DFT results

Formula & Symmetry & Case & Functional & Remark & Result \\
\hline
trigonal Mg₄SnSiO₈ & P3m1 & [11̄00] axis strained uniaxially by -2% & DFT (LDA) & - & harmonic average of the effective mass of holes over crystal directions 3.347 m_e \\
tetragonal Sr₃Ge₂O₇ & I4/mmm & [110] axis strained uniaxially by -1.5% & DFT (r2SCAN) & - & harmonic average of the effective mass of holes over crystal directions 1.283 m_e; strain energy Es 2.558 meV per atom; uniaxial stress (+ tensile, − compressive) -4.245 GPa \\
tetragonal Ba₄SbTe₂Br & I4/mmm & - & MS-B86bl & - & harmonic average of the effective mass of holes over crystal directions 0.459 m_e \\
orthorhombic GeSi₅ & C222 & (001)-plane biaxial strain: +3%, cell clamped out of plane & GFN1-xTB (tight binding) & - & harmonic average of the effective mass of holes over crystal directions 0.363 m_e; strain energy Es 20.53 meV per atom; average in-plane stress (tensile positive) 4.412 GPa \\
monoclinic AsOF & P2₁ & +1% equibiaxial strain in (010) & rev-vdW-DF2 & - & harmonic average of the effective mass of holes over crystal directions 1.935 m_e; strain energy Es -0.069 meV per atom; average in-plane stress (tensile positive) 0.275 GPa \\
orthorhombic ordered Zr₀.₇₅Hf₀.₂₅O₂ & Pmm2 & under +4.5% shear between [100] and [010] & DFT-PBEsol & doubtful & harmonic average of the effective mass of holes over crystal directions 1.104 m_e \\
elpasolite Cs₂ScAgBr₆ & - & - & DFT (r2SCAN) & - & harmonic average of the effective mass of holes over crystal directions 0.715 m_e \\
trigonal Mg₂CdZnS₄ & P3m1 & - & DFT-PBEsol & - & harmonic average of the effective mass of holes over crystal directions 0.619 m_e \\